Simulation summary

[HSE06@PBE] SiS2 (P6_222): calculated minimum direct band gap = 3.135 eV
[PBEsol] ZnSnO2 (Pm): calculated minimum direct band gap = 1.366 eV